With DFT-r2SCAN, we obtain for the (110) surface of Cd3Se2Te (Cmc21) (13.0 Å film) an average nearest-neighbor distance ⟨dNN⟩ of 2.648 Å, a film thickness (nucleus to nucleus) of 12.23 Å and a minimum nearest-neighbour distance of 2.549 Å.
Calculations on a (110)-oriented BaPt₂Sb₆Sr surface (Amm2, orthorhombic) (8.0 Å thin film) with DFT-PBE yield an average nearest-neighbor distance ⟨dNN⟩ of 2.813 Å, a film thickness (nucleus to nucleus) of 5.722 Å and a minimum nearest-neighbour distance of 2.557 Å.
Calculations on a sheet of tetradymite-type Sb2SeTe2 (R-3m) (2 layers) with PBE+D3(BJ) yield an average nearest-neighbor distance ⟨dNN⟩ of 2.983 Å, a vertical height h between the lowest and highest atoms of 16.89 Å and an average interlayer distance d of 9.836 Å.
Calculations on a (110)-oriented AuMnZn₂ surface (P4/mmm, tetragonal) (3.9 Å thin film) with DFT-PBEsol yield an average nearest-neighbor distance ⟨dNN⟩ of 2.635 Å, a film thickness (nucleus to nucleus) of 2.482 Å and a minimum nearest-neighbour distance of 2.628 Å.
Calculations on a (010)-oriented AgCoCu surface (P2₁/m, monoclinic) (6.7 Å thin film) with DFT-PBE yield an average nearest-neighbor distance ⟨dNN⟩ of 2.456 Å, a film thickness (nucleus to nucleus) of 5.770 Å and a minimum nearest-neighbour distance of 2.246 Å.
Calculations on a (112̄0)-oriented ordered MnS₀.₅Te₀.₅ surface (R3m, rhombohedral) (8.3 Å thin film) with DFT-PBE yield an average nearest-neighbor distance ⟨dNN⟩ of 2.462 Å, a film thickness (nucleus to nucleus) of 7.285 Å and a minimum nearest-neighbour distance of 2.347 Å.
With DFT-PBEsol, we obtain for the (0001) surface of Cu2ZrP2 (P-3m1) (18.2 Å film) an average nearest-neighbor distance ⟨dNN⟩ of 2.328 Å, a film thickness (nucleus to nucleus) of 15.86 Å and a minimum nearest-neighbour distance of 2.190 Å.
With PBE+D3(BJ), we obtain for a free-standing 2D crystal of Au₂S₄W (P4̄2m, tetragonal) (layer count 3) an average nearest-neighbor distance ⟨dNN⟩ of 2.328 Å, a vertical height h between the lowest and highest atoms of 13.18 Å and an average interlayer distance d of 5.167 Å.
Calculations on a (110)-oriented AlBBe surface (F4̄3m, cubic) (7.0 Å thin film) with DFT-PBEsol yield an average nearest-neighbor distance ⟨dNN⟩ of 2.090 Å, a film thickness (nucleus to nucleus) of 5.375 Å and a minimum nearest-neighbour distance of 2.042 Å.
Calculations on a (112̄0)-oriented titanium monosulfide surface (P6̄m2, hexagonal) (9.8 Å thin film) with DFT-PBE yield an average nearest-neighbor distance ⟨dNN⟩ of 2.442 Å, a film thickness (nucleus to nucleus) of 8.563 Å and a minimum nearest-neighbour distance of 2.401 Å.
Calculations on a (010)-oriented CdHgS₄Zn₂ surface (Cm, monoclinic) (9.9 Å thin film) with DFT-PBEsol yield an average nearest-neighbor distance ⟨dNN⟩ of 2.340 Å, a film thickness (nucleus to nucleus) of 8.543 Å and a minimum nearest-neighbour distance of 2.243 Å.
With DFT-PBEsol, we obtain for a (110)-oriented AlCoCuTi surface (P4mm, tetragonal) (7.9 Å thin film) an average nearest-neighbor distance ⟨dNN⟩ of 2.432 Å, a film thickness (nucleus to nucleus) of 6.300 Å and a minimum nearest-neighbour distance of 2.321 Å.
Calculations on a (010)-oriented MnP-type nickel germanide surface (3.4 Å thin film) with DFT-PBEsol yield an average nearest-neighbor distance ⟨dNN⟩ of 2.349 Å, a film thickness (nucleus to nucleus) of 2.595 Å and a minimum nearest-neighbour distance of 2.349 Å.
Calculations on a (112̄0)-oriented aluminum oxide surface (R3m, rhombohedral) (9.1 Å thin film) with DFT-r2SCAN yield an average nearest-neighbor distance ⟨dNN⟩ of 1.794 Å, a film thickness (nucleus to nucleus) of 8.617 Å and a minimum nearest-neighbour distance of 1.697 Å.
Calculations on a (100)-oriented NiRu₅ surface (Pmn2₁, orthorhombic) (5.4 Å thin film) with DFT-PBE yield an average nearest-neighbor distance ⟨dNN⟩ of 2.500 Å, a film thickness (nucleus to nucleus) of 3.911 Å and a minimum nearest-neighbour distance of 2.448 Å.
Calculations on a slab model of the (112̄0) surface of AlGaSr (~11 Å thick, outermost Al replaced by In) with DFT-PBEsol yield an average nearest-neighbor distance ⟨dNN⟩ of 2.822 Å, a vertical height h between the lowest and highest atoms of 9.645 Å and a separation between a replacement atom and the closest atom in the rest of the thin film of 2.633 Å.
Calculations on a slab model of the (110) surface of NiZn (~8 Å thick, outermost Zn replaced by Fe) with DFT-PBE yield an average nearest-neighbor distance ⟨dNN⟩ of 2.469 Å, a vertical height h between the lowest and highest atoms of 5.809 Å and a separation between a replacement atom and the closest atom in the rest of the thin film of 2.476 Å.
Calculations on a (100)-oriented CrSi₄W surface (Cmmm, orthorhombic) (6.6 Å thin film) with DFT (LDA) (remark: doubtful) yield an average nearest-neighbor distance ⟨dNN⟩ of 2.455 Å, a film thickness (nucleus to nucleus) of 4.592 Å and a minimum nearest-neighbour distance of 2.391 Å.
With DFT-r2SCAN, we obtain for a (112̄0)-oriented potassium hexafluoroarsenate surface (R3̄, rhombohedral) (11.1 Å thin film) an average nearest-neighbor distance ⟨dNN⟩ of 1.876 Å, a film thickness (nucleus to nucleus) of 10.07 Å and a minimum nearest-neighbour distance of 1.733 Å.
Calculations on a free-standing 2D crystal of Pt₃Se₄Te₂ (P3m1, trigonal) (layer count 2) with PBE+D3(BJ) yield an average nearest-neighbor distance ⟨dNN⟩ of 2.580 Å, a vertical height h between the lowest and highest atoms of 27.17 Å and an average interlayer distance d of 14.65 Å.
Calculations on a (100)-oriented Ge₂MoSi₄W₂ surface (Fmm2, orthorhombic) (6.9 Å thin film) with DFT-r2SCAN yield an average nearest-neighbor distance ⟨dNN⟩ of 2.536 Å, a film thickness (nucleus to nucleus) of 5.014 Å and a minimum nearest-neighbour distance of 2.486 Å.
With DFT-PBEsol, we obtain for a (110)-oriented CoRuTaTi surface (P4mm, tetragonal) (6.4 Å thin film) an average nearest-neighbor distance ⟨dNN⟩ of 2.551 Å, a film thickness (nucleus to nucleus) of 4.404 Å and a minimum nearest-neighbour distance of 2.415 Å.
Calculations on a (110) film of GaSb (about 9 Å thick, with As for the outermost Sb) with DFT-PBE yield an average nearest-neighbor distance ⟨dNN⟩ of 2.563 Å, a vertical height h between the lowest and highest atoms of 6.668 Å and a separation between a replacement atom and the closest atom in the rest of the thin film of 2.503 Å.
Calculations on a (112̄0)-oriented nickel trialuminide surface (R3̄m, rhombohedral) (4.3 Å thin film) with DFT-PBE yield an average nearest-neighbor distance ⟨dNN⟩ of 2.520 Å, a film thickness (nucleus to nucleus) of 2.910 Å and a minimum nearest-neighbour distance of 2.391 Å.